First-principles data

TmCd₂ (P6/mmm) by r2SCAN meta-GGA → EFG V_zz (Cd) 13.2 ×10²¹ V/m², asymmetry parameter η of the Cd EFG tensor 0.00
SrCa₂InN (P4/mmm) by r²SCAN+rVV10 → unscreened Drude plasma energy 2.52 eV, lowest-energy plasmon 4.88 eV, optical transparency window width ΔE above the plasmon 0.00 eV, α_s (opaque sample) 63 %, daylight transmittance of a 10 nm film 56 %, average interband dielectric loss factor ε″ over the 800–2500 nm band 10
NaNiFeF6 (P-31c) by r²SCAN+U → magnitude of e²qQ/h at the Ni site 1.12 MHz, highest-frequency Ni NQR line 0.560 MHz, EFG V_zz (Fe) 1.90 ×10²¹ V/m², asymmetry parameter η of the Fe EFG tensor 0.00, EFG V_zz (F) -6.64 ×10²¹ V/m², asymmetry parameter η of the F EFG tensor 0.54
Co₄MnS₈ (C2/m) by r2SCAN meta-GGA → second-order elastic constant C44 63.7 GPa, second-order elastic constant C55 39.8 GPa, second-order elastic constant C66 38.2 GPa, second-order elastic constant C15 -1.7 GPa, second-order elastic constant C25 -4.0 GPa, second-order elastic constant C35 9.0 GPa
Sr₃Sc₂O₅Te (P4/mmm) by r2SCAN meta-GGA → formation energy relative to the convex hull 14 meV/atom, E_coh per atom 5.94 eV/atom, D_calc 4.88 g/cm^3, formation energy with SOC -3.218 eV/atom
La2Pd3CuGe4 (P-4m2) by r2SCAN meta-GGA → ε″ (interband, 0.5 eV) 52, ε″ (interband, 0.75 eV) 38, ε″ (interband, 1 eV) 24, ε″ (interband, 1.25 eV) 19, ε″ (interband, 1.5 eV) 16, ε″ (interband, 2 eV) 12
Cs₂Cu₂HfSe₄ (C222) by r²SCAN+rVV10 → electron effective mass for density of states calculations 0.55 m_e, conduction band effective density of states N_c at 300 K 1e+19 cm^-3, splitting between the lowest and second-lowest conduction bands 0.54 eV, m_h 3.0 m_e, density-of-states mass m_d* for holes 5.7 m_e, effective DOS N_v (T = 300 K) 3.4e+20 cm^-3
TiVWCo₉ (R3m) by r2SCAN meta-GGA → μ_Ti -0.51 μ_B, μ_V -1.13 μ_B, μ_W -0.35 μ_B
CaPtIn (Pnma) by r2SCAN meta-GGA (remark: metallic, and in good metals electrons carry most of the heat) → B/G ratio 2.87, v_l 3.72 km s⁻¹, shear-wave speed c_s 1.81 km s⁻¹, average sound velocity 2.04 km s⁻¹, Debye temperature T_D 215 K, theoretical minimum κ_L 0.51 W m-1 K-1
C15H15N5O3Zn (P-1) by r²SCAN+rVV10 → average electron effective mass 20.00 m_e
Ca5Pd2In (I4/mcm) by r2SCAN meta-GGA → real part of the dielectric constant at a wavelength of 633 nm -8.8, imaginary permittivity ε″ at 633 nm 12
Cs3LaDy2Se6 (C2/m) by r²SCAN+rVV10 shifted to the HSE06 gap → static index of refraction (electronic only) 2.27, optical dielectric constant 5.14, refractive index at 589 nm 2.41, long-wavelength birefringence 0.076, Δn at 589 nm 0.105, Abbe's number 11
K₂Sb₄O₇ (C2/c) by r2SCAN meta-GGA → mean K Bader volume 19.8 Å^3, mean Sb Bader volume 26.8 Å^3, mean O Bader volume 16.5 Å^3
Pb₂Mn(HF₂)F₈ (P1̄) by r²SCAN+U → formation energy relative to the convex hull 86 meV/atom, D_calc 6.31 g/cm^3, formation energy with SOC -2.254 eV/atom
PtSi (I4/mcm) by r2SCAN meta-GGA → N_5d(E_F) of Pt in states/(eV·Pt atom) 0.084, N_3p(E_F) of Si in states/(eV·Si atom) 0.17
ZrNiCu (Cmcm) by r2SCAN meta-GGA → real part of the dielectric constant at a wavelength of 633 nm -0.57, imaginary permittivity ε″ at 633 nm 19